Simulation summary

Formula  System  Theory  Remark  Result
aqueous-phase conversion of [Pb(C₄H₅O₆)(H₂O)₃]⁺ to [Pb(C₄H₄O₆)(H₂O)₂] with release of H₂O and H⁺  ligand, in any protonation state: L-tartrate  r2SCAN-D4/SMD//B3LYP-D4 with 12 explicit outer waters  the same calculation in ωB97M-V/SMD missed its lab check; the method's mean absolute error on like measurements is 2.6 log units  negative base-10 logarithm of the acid dissociation constant at 25 °C -2.6
H⁺ release from aqueous [Fe(NO₃)(H₂O)₅]⁺ to form dissolved [Fe(NO₃)(OH)(H₂O)₄]  ligand, in any protonation state: nitrate  PBE0-D3(BJ)/SMD//B3LYP-D4 with 12 explicit outer waters  the same calculation in ωB97M-V/SMD missed its lab check; the method's mean absolute error on like measurements is 2.2 log units  negative base-10 logarithm of the acid dissociation constant at 25 °C 4.2
protolytic equilibrium [Mn(C₃H₂O₄)(H₂O)₄] ⇌ [Mn(C₃H₂O₄)(OH)(H₂O)₃]⁻ + H⁺ in aqueous medium  ligand, in any protonation state: malonate  LC-ωPBE-D3(BJ)/SMD//B3LYP-D4 with no outer waters and a literature proton hydration energy  the same calculation in ωB97M-V/SMD missed its lab check; the method's mean absolute error on like measurements is 4.1 log units  negative base-10 logarithm of the acid dissociation constant at 25 °C 16.7
H⁺ release from [Rh(NH₃)(H₂O)₅]³⁺ to form [Rh(NH₃)(OH)(H₂O)₄]²⁺ in aqueous solution  -  ωB97M-V/SMD//B3LYP-D4 with 12 explicit outer waters plus a DLPNO-CCSD(T) correction found without them  the same calculation in ωB97M-V/SMD missed its lab check; the method's mean absolute error on like measurements is 1.9 log units  negative base-10 logarithm of the acid dissociation constant at 25 °C -0.7
H⁺ release from aqueous [Pt(HSO₄)(H₂O)₃]⁺ to form dissolved [Pt(SO₄)(H₂O)₃]  ligand, in any protonation state: sulfate  PBE0-D3(BJ)/SMD//B3LYP-D4 with 12 explicit outer waters  the same calculation in ωB97M-V/SMD missed its lab check; the method's mean absolute error on like measurements is 2.2 log units  negative base-10 logarithm of the acid dissociation constant at 25 °C -5.2
equilibrium between [Sc(C₃H₂O₄)(H₂O)₄]⁺ + H₂O and [Sc(C₃H₂O₄)(OH)(H₂O)₄] + H⁺ in water  ligand, in any protonation state: malonate  ωB97M-V/SMD//B3LYP-D4 with 12 explicit outer waters  this method missed its lab check; the method's mean absolute error on like measurements is 1.6 log units  negative base-10 logarithm of the acid dissociation constant at 25 °C 6.6; standard Gibbs free energy of reaction at 25 °C 37.8 kJ/mol
the aqueous equilibrium [Co(C2H7NO)(H2O)4]³⁺ ⇌ [Co(C2H6NO)(H2O)4]²⁺ + H⁺  ligand, in any protonation state: ethanolamine  r2SCAN-D4/SMD//B3LYP-D4 with no outer waters and a literature proton hydration energy  the same calculation in ωB97M-V/SMD missed its lab check; the method's mean absolute error on like measurements is 4.0 log units  negative base-10 logarithm of the acid dissociation constant at 25 °C -6.0
H⁺ release from aqueous [Cr(C₆H₄O₂)(H₂O)₄]⁺ to form dissolved [Cr(C₆H₄O₂)(OH)(H₂O)₃]  ligand, in any protonation state: catecholate  PBE0-D3(BJ)/SMD//B3LYP-D4 with no outer waters and a literature proton hydration energy  the same calculation in ωB97M-V/SMD missed its lab check; the method's mean absolute error on like measurements is 4.1 log units  negative base-10 logarithm of the acid dissociation constant at 25 °C 5.9